Computed values

orthorhombic ZnRuGa [Cmcm] by r2SCAN => electrical resistivity at 300 K 40.1 uOhm cm
hexagonal SrPdSb [P6_3/mmc] by r2SCAN => electrical resistivity at 300 K 32.9 uOhm cm
L12 Pt3Cu [Pm-3m] by r2SCAN => electrical resistivity at 300 K 8.6 uOhm cm
tetragonal TiGaAl2 [I4/mmm], in the unit cell of ZrGaAl2 by PBEsol => electrical resistivity at 300 K 13.8 uOhm cm